First-principles data

Within r²SCAN, RbScF4 (Ima2) is found to have a ρ of 3.16 g/cm3, a signed distance to the hull of all other phases (positive above) of 37 meV per atom and an E$_{coh}$ of 5.25 eV per atom.
Within r²SCAN, CoIr$_2$ (P6$_3$/mmc) is found to have a ρ of 18.47 g/cm3, a signed distance to the hull of all other phases (positive above) of 15 meV per atom, an E$_{coh}$ of 6.31 eV per atom and a Fermi-level density of states of 0.74 per eV per atom.
La3AgSiSe7 (P63) was studied in r²SCAN+rVV10, where its ρ equals 5.95 g/cm3, its signed distance to the hull of all other phases (positive above) equals -46 meV per atom and its E$_{coh}$ equals 4.98 eV per atom.
Pd$_2$CuAl (Fm$\bar{3}$m) was studied in r²SCAN, where its ρ equals 9.28 g/cm3, its signed distance to the hull of all other phases (positive above) equals 13 meV per atom, its E$_{coh}$ equals 4.55 eV per atom and its Fermi-level density of states equals 0.39 per eV per atom.
Cu$_5$TeS$_3$ (Pnma) was studied in r²SCAN, where its ρ equals 5.63 g/cm3, its E$_{coh}$ equals 3.59 eV per atom and its Fermi-level density of states equals 0.677 per eV per atom.
Sc$_3$Ni$_2$Zn (Fd$\bar{3}$m) was studied in r²SCAN, where its ρ equals 5.31 g/cm3, its signed distance to the hull of all other phases (positive above) equals 62 meV per atom, its E$_{coh}$ equals 4.20 eV per atom and its Fermi-level density of states equals 0.92 per eV per atom.
Within r²SCAN, MgTe2O5 (Pbcn) is found to have a ρ of 5.11 g/cm3, a signed distance to the hull of all other phases (positive above) of 10 meV per atom and an E$_{coh}$ of 4.16 eV per atom.
Cu$_2$NiCoTe$_8$ (P$\bar{3}$m1) was studied in r²SCAN+rVV10, where its ρ equals 7.71 g/cm3, its E$_{coh}$ equals 3.26 eV per atom and its Fermi-level density of states equals 0.657 per eV per atom.
Within r²SCAN, PbMg$_3$Ti$_4$O$_{12}$ (R$\bar{3}$) is found to have a ρ of 4.64 g/cm3, a signed distance to the hull of all other phases (positive above) of 12 meV per atom and an E$_{coh}$ of 6.09 eV per atom.
MgB2C2 (Cmce) was studied in r²SCAN+rVV10, where its ρ equals 2.45 g/cm3, its signed distance to the hull of all other phases (positive above) equals -115 meV per atom and its E$_{coh}$ equals 6.19 eV per atom.
CsTi$_{24}$O$_6$N$_{21}$ (C2/m) was studied in r²SCAN, where its ρ equals 4.88 g/cm3, its signed distance to the hull of all other phases (positive above) equals 60 meV per atom, its E$_{coh}$ equals 6.55 eV per atom and its Fermi-level density of states equals 0.31 per eV per atom.
Within r²SCAN, NdPt$_3$Be$_2$ (P6/mmm) is found to have a ρ of 13.49 g/cm3, a signed distance to the hull of all other phases (positive above) of -48 meV per atom and a Fermi-level density of states of 0.27 per eV per atom.
Within r²SCAN, Zr5Sn3O (P63/mcm) is found to have a ρ of 7.74 g/cm3, a signed distance to the hull of all other phases (positive above) of 13 meV per atom, an E$_{coh}$ of 5.71 eV per atom and a Fermi-level density of states of 0.55 per eV per atom.
W$_3$MoC$_4$ (Imm2) was studied in r²SCAN, where its ρ equals 13.88 g/cm3, its signed distance to the hull of all other phases (positive above) equals 1 meV per atom, its E$_{coh}$ equals 7.67 eV per atom and its Fermi-level density of states equals 0.15 per eV per atom.
Within r²SCAN, NbPd$_3$Te (Amm2) is found to have a ρ of 9.22 g/cm3, a signed distance to the hull of all other phases (positive above) of 66 meV per atom, an E$_{coh}$ of 4.59 eV per atom and a Fermi-level density of states of 0.56 per eV per atom.
PtGe2Te2I4 (P-3m1) was studied in rev-vdW-DF2, where its ρ equals 6.32 g/cm3 and its signed distance to the hull of all other phases (positive above) equals 33 meV per atom.
Within r²SCAN, Ta$_6$Co$_{16}$Si$_7$ G phase is found to have a ρ of 10.74 g/cm3, a signed distance to the hull of all other phases (positive above) of -30 meV per atom, an E$_{coh}$ of 5.86 eV per atom and a Fermi-level density of states of 0.70 per eV per atom.
Within r²SCAN+rVV10, KSc3S5 (C2/m) is found to have a ρ of 2.74 g/cm3, a signed distance to the hull of all other phases (positive above) of 9 meV per atom and an E$_{coh}$ of 5.37 eV per atom.
Na$_6$O(SO$_4$)$_2$ (Fm$\bar{3}$m) was studied in PBEsol, where its ρ equals 2.54 g/cm3 and its signed distance to the hull of all other phases (positive above) equals -17 meV per atom.
Within r²SCAN+rVV10, (CO2)(SO2F2) (P42cm) is found to have a ρ of 2.19 g/cm3, a signed distance to the hull of all other phases (positive above) of 12 meV per atom and an E$_{coh}$ of 4.55 eV per atom.
BaHgO2 (P6322) was studied in r²SCAN+rVV10, where its ρ equals 7.40 g/cm3, its signed distance to the hull of all other phases (positive above) equals 28 meV per atom and its E$_{coh}$ equals 3.93 eV per atom.
Within r²SCAN+rVV10, Y$_4$AlSe$_2$ (Cmcm) is found to have a ρ of 4.89 g/cm3, a signed distance to the hull of all other phases (positive above) of 33 meV per atom, an E$_{coh}$ of 5.09 eV per atom and a Fermi-level density of states of 0.65 per eV per atom.
AgTa$_2$S$_4$ (P6$_3$/mmc) was studied in r²SCAN+rVV10, where its ρ equals 7.19 g/cm3, its signed distance to the hull of all other phases (positive above) equals 9 meV per atom, its E$_{coh}$ equals 5.63 eV per atom and its Fermi-level density of states equals 0.37 per eV per atom.
Within r²SCAN, HgF$_2$·H$_2$O (P2$_1$/c) is found to have a ρ of 6.48 g/cm3, a signed distance to the hull of all other phases (positive above) of 32 meV per atom and an E$_{coh}$ of 2.93 eV per atom.
Al$_{12}$O$_{17}$ (P6$_3$mc) was studied in r²SCAN, where its ρ equals 3.19 g/cm3 and its E$_{coh}$ equals 6.26 eV per atom.
Mo$_3$OS$_3$ (R$\bar{3}$) was studied in r²SCAN, where its ρ equals 5.08 g/cm3, its signed distance to the hull of all other phases (positive above) equals 177 meV per atom and its E$_{coh}$ equals 4.99 eV per atom.
Y8Rh3Pd21 (P4/mmm) was studied in r²SCAN, where its ρ equals 9.89 g/cm3, its signed distance to the hull of all other phases (positive above) equals 33 meV per atom, its E$_{coh}$ equals 5.05 eV per atom and its Fermi-level density of states equals 0.48 per eV per atom.
Al$_6$HfTcSi$_{16}$O$_{42}$(O$_2$)$_3$ (P1) was studied in r²SCAN+rVV10, where its ρ equals 3.13 g/cm3, its signed distance to the hull of all other phases (positive above) equals 113 meV per atom and its E$_{coh}$ equals 6.35 eV per atom.
Within r²SCAN, NaLuPt$_6$Ag$_2$B$_2$ (R3m) is found to have a ρ of 13.82 g/cm3, a signed distance to the hull of all other phases (positive above) of 52 meV per atom, an E$_{coh}$ of 5.35 eV per atom and a Fermi-level density of states of 0.19 per eV per atom.
Experiment gives Cd3Al2Ge3O12 (Ia-3d) a density of 5.97 g/cm³ (garnet, powder, buoyancy in n-octane). Within r²SCAN, Cd$_3$Al$_2$Ge$_3$O$_{12}$ garnet is found to have a ρ of 6.02 g/cm3, a signed distance to the hull of all other phases (positive above) of -32 meV per atom and an E$_{coh}$ of 4.90 eV per atom.
Within r²SCAN+rVV10, CsLa$_{27}$As$_{26}$ (Pm$\bar{3}$m) is found to have a ρ of 6.87 g/cm3, a signed distance to the hull of all other phases (positive above) of 352 meV per atom, an E$_{coh}$ of 5.02 eV per atom and a Fermi-level density of states of 0.36 per eV per atom.
Ca$_6$Ge$_8$SbO$_{24}$ (P1) was studied in HSE06, where its ρ equals 4.69 g/cm3.